TiSn3Ge4O12 (space group P-1) by r²SCAN => enthalpy of formation -1.84 eV per atom
Ti₄SiN₃ (space group P6₃/mmc), (101̄2) surface plane by r²SCAN => γ_surf 1.95 J/m^2
Hf2TaNbC4 (space group P2/m) by r²SCAN => magnetization M 0.00 μB/atom
MgB₂C₂ (space group R3̄c) by HSE06 => bulk modulus calculated with the HSE06 hybrid functional 163 GPa, shear modulus (HSE06) 105 GPa, E (HSE06) 259 GPa
Ba₃Hf₅O₁₃ (space group Pmma), (001) surface plane by the study of adsorption in HSE06+D4 (starting from r²SCAN's structures) => ΔE_ads of C (HSE06-D4) 5.01 eV
PtCu₆ (space group R3̄m) by r²SCAN => average volume per atom 12.1 Å³ per atom
LaRhPO (space group P4/nmm), (102) surface plane by r²SCAN => r²SCAN ΔE_ads(H) -0.15 eV, r²SCAN ΔE_ads(S) -1.21 eV, r²SCAN adsorption energy difference ΔE_H* − ΔE_S* 1.06 eV
SrMn4(PO4)6 (space group R-3) by r²SCAN+U => enthalpy of formation -2.32 eV per atom
Ba₄BiSe₃ (space group Pm3̄m), (310) surface plane by r²SCAN+rVV10 => γ_surf 0.50 J/m^2
Al₂₃O₇ (space group P3m1) by r²SCAN+rVV10 => average volume per atom 13.2 Å³ per atom
Sc₅N₇ (space group P4/mmm) by r²SCAN+rVV10 => theoretical VBM–CBM gap 0.00 eV
CdSb₂O₆ (space group P4₂/mnm), (110) surface plane by r²SCAN => γ_surf 1.09 J/m^2
Ba₇Pb(O₂)₈ (space group I4/mmm) by HSE06 => average volume per atom 16.4 Å³ per atom
CoGeSb (space group P2₁/c), (101̄) surface plane by r²SCAN => γ_surf 1.04 J/m^2
Cu₂NiGe (space group P3̄m1) by r²SCAN (remark: the magnetic order is undecided) => magnetization M 0.07 μB/atom
tetragonal strontium carbide (space group I4/mmm) by r²SCAN => r2SCAN-calculated ε_inf 3.36
Ti8Ga2C4Sb3 (space group R3m) by r²SCAN => theoretical VBM–CBM gap 0.00 eV
Ca₃Al₂Sn₂SiO₁₂ (space group I4₁22), spin-restricted by r²SCAN => mass density 4.44 g/cm^3, atomisation energy per atom 5.87 eV per atom
Ag₃SiTe₃ (space group P3̄) by r²SCAN+rVV10 => magnetization M 0.00 μB/atom
In₄W₆N₉ (space group P6̄m2) by r²SCAN+rVV10 => enthalpy of formation -0.48 eV per atom
Ba3Si4Te (space group Pnma) by HSE06 => theoretical VBM–CBM gap 1.94 eV
niobium dioxide (space group P2₁/c) by r²SCAN => maximum atomic magnetic moment μ_max 0.33 μ_B, saturation magnetization 0.00 T, absolute spin polarisation at the Fermi level 0.00 %, energy gain of the FM state over the most stable alternative spin configuration -33.6 meV per magnetic atom
Mg₂NiIrAl (space group I4mm) by r²SCAN => bulk modulus B 95 GPa
PbSnP₂S₆ (space group P2₁) by r²SCAN => magnetization M 0.00 μB/atom
Lu2GeO5 (space group C2/c) by HSE06 => theoretical E_g^dir 5.55 eV, theoretical E_g (with SOC) 5.53 eV
In₂SiO₅ (space group Pnnm) by r²SCANh => magnetization M 0.00 μB/atom
lithium bismuthate (space group Pccn) by r²SCAN+rVV10 => magnetization M 0.00 μB/atom
B1 tantalum carbide by PBEsol => mass density 14.65 g/cm^3, E_compound − E_competing phases -21 meV/atom, total DOS at the Fermi energy 0.31 per eV per atom; vs observed: density = 14.48 g/cm³ (theoretical density)
HfTi3O8 (space group Cm) by r²SCAN+rVV10 => average volume per atom 12.5 Å³ per atom
WMo (space group Cmmm) by r²SCAN => shear modulus of elasticity 144 GPa, elastic modulus 372 GPa
Zn₅Si₂₈P₄ (space group P2/m) by r²SCAN+rVV10 => average volume per atom 20.9 Å³ per atom
Hf3CuO (space group Cmcm) by r²SCAN => enthalpy of formation -1.21 eV per atom